Compound & System & Functional & Remark & Result \\
\hline
two-atom system of uncharged O and Ga in free space & lowest state found, referenced to the free atoms & scalar-relativistic r2SCAN & not checked against measurements & interaction potential at an internuclear distance of 0.9 Å 55.34 eV; interaction potential at an internuclear distance of 1 Å 30.73 eV; interaction potential at an internuclear distance of 1.1 Å 15.42 eV; interaction potential at an internuclear distance of 1.2 Å 6.164 eV; interaction potential at an internuclear distance of 1.3 Å 0.772 eV; interaction potential at an internuclear distance of 1.4 Å -2.212 eV \\
two-atom system of uncharged Zn and Cs in free space & lowest state found, referenced to the free atoms & scalar-relativistic CCSD(T) & not checked against measurements & interaction potential at an internuclear distance of 0.45 Å 3274.2 eV; interaction potential at an internuclear distance of 0.5 Å 2352.4 eV; interaction potential at an internuclear distance of 0.6 Å 1312.5 eV; interaction potential at an internuclear distance of 0.7 Å 780.1 eV; interaction potential at an internuclear distance of 0.8 Å 472.7 eV; interaction potential at an internuclear distance of 0.9 Å 288.3 eV \\
two-atom system of uncharged Cd and Pt in free space & lowest state found, referenced to the free atoms & scalar-relativistic ωB97M-V & not checked against measurements; lacks spin-orbit coupling, which matters here & interaction potential at an internuclear distance of 1.1 Å 189.7 eV; interaction potential at an internuclear distance of 1.2 Å 123.2 eV; interaction potential at an internuclear distance of 1.3 Å 80.10 eV; interaction potential at an internuclear distance of 1.4 Å 52.05 eV; interaction potential at an internuclear distance of 1.5 Å 33.57 eV; interaction potential at an internuclear distance of 1.6 Å 21.24 eV \\
two-atom system of uncharged Sc and In in free space & lowest state found, referenced to the free atoms & scalar-relativistic PBE0 & not checked against measurements & interaction potential at an internuclear distance of 1.3 Å 47.40 eV; interaction potential at an internuclear distance of 1.4 Å 32.51 eV; interaction potential at an internuclear distance of 1.5 Å 22.40 eV; interaction potential at an internuclear distance of 1.6 Å 15.39 eV; interaction potential at an internuclear distance of 1.8 Å 7.068 eV; interaction potential at an internuclear distance of 2 Å 3.000 eV \\
an isolated pair of neutral Sn and Cs atoms & lowest electronic state found, relative to the separate atoms & scalar-relativistic ωB97M-V & not checked against measurements & interaction potential at an internuclear distance of 0.8 Å 778.7 eV; interaction potential at an internuclear distance of 0.9 Å 496.6 eV; interaction potential at an internuclear distance of 1 Å 319.3 eV; interaction potential at an internuclear distance of 1.1 Å 210.0 eV; interaction potential at an internuclear distance of 1.2 Å 142.0 eV; interaction potential at an internuclear distance of 1.3 Å 98.27 eV \\
an isolated pair of neutral Mg and Mn atoms & lowest electronic state found, relative to the separate atoms & scalar-relativistic ωB97M-V & not checked against measurements & interaction potential at an internuclear distance of 1.6 Å 7.497 eV; interaction potential at an internuclear distance of 1.8 Å 4.498 eV; interaction potential at an internuclear distance of 2 Å 2.816 eV; interaction potential at an internuclear distance of 2.2 Å 1.845 eV; interaction potential at an internuclear distance of 2.4 Å 1.069 eV; interaction potential at an internuclear distance of 2.6 Å 0.579 eV \\
an isolated pair of neutral Te and Xe atoms & lowest electronic state found, relative to the separate atoms & scalar-relativistic PBE0 & not checked against measurements & interaction potential at an internuclear distance of 0.35 Å 10045.8 eV; interaction potential at an internuclear distance of 0.4 Å 7048.3 eV; interaction potential at an internuclear distance of 0.45 Å 5065.0 eV; interaction potential at an internuclear distance of 0.5 Å 3741.0 eV; interaction potential at an internuclear distance of 0.6 Å 2091.7 eV; interaction potential at an internuclear distance of 0.7 Å 1252.9 eV \\
two-atom system of uncharged Co and Sb in free space & lowest state found, referenced to the free atoms & scalar-relativistic PBE0 & not checked against measurements & interaction potential at an internuclear distance of 1.3 Å 40.72 eV; interaction potential at an internuclear distance of 1.4 Å 26.00 eV; interaction potential at an internuclear distance of 1.5 Å 16.22 eV; interaction potential at an internuclear distance of 1.6 Å 9.770 eV; interaction potential at an internuclear distance of 1.8 Å 2.678 eV; interaction potential at an internuclear distance of 2 Å -0.225 eV \\
two-atom system of uncharged P and Ti in free space & lowest state found, referenced to the free atoms & scalar-relativistic CCSD(T) & not checked against measurements & interaction potential at an internuclear distance of 1.8 Å -1.028 eV \\
two-atom system of uncharged Ru and I in free space & lowest state found, referenced to the free atoms & scalar-relativistic r2SCAN & not checked against measurements & interaction potential at an internuclear distance of 0.8 Å 651.5 eV; interaction potential at an internuclear distance of 0.9 Å 411.5 eV; interaction potential at an internuclear distance of 1 Å 266.8 eV; interaction potential at an internuclear distance of 1.1 Å 174.6 eV; interaction potential at an internuclear distance of 1.2 Å 113.7 eV; interaction potential at an internuclear distance of 1.3 Å 73.69 eV \\
two-atom system of uncharged Zn and La in free space & lowest state found, referenced to the free atoms & scalar-relativistic PBE0 & not checked against measurements & interaction potential at an internuclear distance of 0.7 Å 769.2 eV; interaction potential at an internuclear distance of 0.8 Å 457.2 eV; interaction potential at an internuclear distance of 0.9 Å 275.1 eV; interaction potential at an internuclear distance of 1 Å 171.0 eV; interaction potential at an internuclear distance of 1.1 Å 110.4 eV; interaction potential at an internuclear distance of 1.2 Å 73.33 eV \\
two-atom system of uncharged W and Hg in free space & lowest state found, referenced to the free atoms & scalar-relativistic LDA & not checked against measurements; lacks spin-orbit coupling, which matters here & interaction potential at an internuclear distance of 2 Å 3.745 eV; interaction potential at an internuclear distance of 2.2 Å 0.832 eV; interaction potential at an internuclear distance of 2.4 Å -0.382 eV; interaction potential at an internuclear distance of 2.6 Å -0.782 eV; interaction potential at an internuclear distance of 2.8 Å -0.822 eV \\
two-atom system of uncharged Si and Sb in free space & lowest state found, referenced to the free atoms & scalar-relativistic PBE0 & not checked against measurements & interaction potential at an internuclear distance of 0.25 Å 7647.5 eV; interaction potential at an internuclear distance of 0.3 Å 5099.5 eV; interaction potential at an internuclear distance of 0.35 Å 3539.3 eV; interaction potential at an internuclear distance of 0.45 Å 1801.0 eV; interaction potential at an internuclear distance of 0.5 Å 1334.2 eV; interaction potential at an internuclear distance of 0.6 Å 787.2 eV \\
an isolated pair of neutral Tc and Ag atoms & lowest electronic state found, relative to the separate atoms & scalar-relativistic ωB97M-V & not checked against measurements & interaction potential at an internuclear distance of 1.4 Å 35.81 eV; interaction potential at an internuclear distance of 1.5 Å 23.71 eV; interaction potential at an internuclear distance of 1.6 Å 15.85 eV; interaction potential at an internuclear distance of 1.8 Å 6.400 eV; interaction potential at an internuclear distance of 2 Å 1.977 eV; interaction potential at an internuclear distance of 2.2 Å -0.118 eV \\
an isolated pair of neutral F and Al atoms & lowest electronic state found, relative to the separate atoms & scalar-relativistic CCSD(T) & not checked against measurements & interaction potential at an internuclear distance of 1.4 Å -5.488 eV \\
an isolated pair of neutral Zn and In atoms & lowest electronic state found, relative to the separate atoms & scalar-relativistic PBE0 & not checked against measurements & interaction potential at an internuclear distance of 0.3 Å 9104.8 eV; interaction potential at an internuclear distance of 0.35 Å 6100.2 eV; interaction potential at an internuclear distance of 0.4 Å 4267.7 eV; interaction potential at an internuclear distance of 0.45 Å 3069.2 eV; interaction potential at an internuclear distance of 0.5 Å 2186.5 eV; interaction potential at an internuclear distance of 0.6 Å 1167.3 eV \\